First-principles data

compound  symmetry  theory  result
Li3VO4·6H2O  R3  r2SCAN  electron effective mass m_n* (density of states) 18 m_0; N_C (300 K) 1.9e+21 cm^-3; energy difference between the first and second conduction bands 0.00 eV; m_h* 29 m_0; density of states effective mass of holes 32 m_0; valence band effective density of states N_v at 300 K 4.4e+21 cm^-3
monoclinic LiAuP₂  Cc  r2SCAN  electron effective mass m_n* (density of states) 0.64 m_0; N_C (300 K) 1.3e+19 cm^-3; energy difference between the first and second conduction bands 1.17 eV; m_h* 0.39 m_0; density of states effective mass of holes 1.2 m_0; valence band effective density of states N_v at 300 K 3.3e+19 cm^-3
T2-MgAl₂C₂  P3̄m1  r2SCAN  electron effective mass m_n* (density of states) 1.3 m_0; N_C (300 K) 3.6e+19 cm^-3; energy difference between the first and second conduction bands 2.03 eV; m_h* 0.64 m_0; density of states effective mass of holes 3.2 m_0; valence band effective density of states N_v at 300 K 1.4e+20 cm^-3
triclinic C₁₂H₁₄CoN₄O₅Se₂  P1̄  r²SCAN+rVV10  electron effective mass m_n* (density of states) 7.3 m_0; N_C (300 K) 5e+20 cm^-3; energy offset of the next same-spin conduction band 0.00 eV; density of states effective mass of holes 14 m_0; valence band effective density of states N_v at 300 K 1.3e+21 cm^-3; E(VB) − E(VB−1) in the spin channel of the valence-band maximum 0.01 eV